Calculated properties

compound & case & theory & remark & IR band intensity per simulation cell (sum over both field directions parallel to the surface) [km/mol] \\
\hline
alpha-cristobalite SiO$_2$ (101) surface carrying 4.9 × 10¹⁴ single silanols/cm² & band of the Si-O stretch of OH bonded to Si (mixed with the bend of OH bonded to Si; motion of the slab's own bonds; 6 modes per cell) at the reacting site before the step O-H* + SiMe3(OMe) → O-SiMe2(OMe)* + CH4, 1.6 nm² supercell & PBEsol & not checked against measurements; rough, from few k-points & 790 \\